Simulation summary

HSE run on Sr3Pt4Zn4 (space group C2/m), gallium substituting for zinc (Ga_Zn) (4-fold site), 1 out of 12 finished: density of states within about 0.4 eV of the Fermi energy = 0.301 states/eV per atom
GGA-PBEsol run on BaRu2O6 (space group Pbam) finished: wavenumber of the lowest-lying optical phonon at the Brillouin zone centre (negative if imaginary) = 53.65 cm-1
PET-MAD-S 1.6 (machine-learned potential) run on ordered GaP0.5Sb0.5 (space group I-42d), sulfur substituting for phosphorus (S_P), 1 out of 10 finished: substitution energy = 0.06 eV
HSE run on TiTaCu (space group P4/nmm), (1 0 0) face, film 4.8 angstroms in thickness finished: electron work function = 3.61 eV
HSEsol run on MgHfRhGa (space group F-43m) finished: density of states within about 0.4 eV of the Fermi energy = 0.371 states/eV per atom
HSE run on CaCu2Si (space group P63/mmc), (10-10) face, film 7.0 angstroms in thickness (remark: doubtful) finished: density of states within about 0.2 eV of the Fermi energy = 0.157 states/eV per atom
GGA-PBEsol run on Sc4RhAu2Ag (space group R-3m), (11-20) face, film 11.8 angstroms in thickness finished: electron work function = 3.61 eV
HSE run on CoNiCu3 (space group I4mm), (1 1 0) face, film 3.5 angstroms in thickness (remark: doubtful: the cells may be in different spin or electronic states, so their differences needn't come from the stated change) finished: net magnetic moment μ = 0.58 μB/atom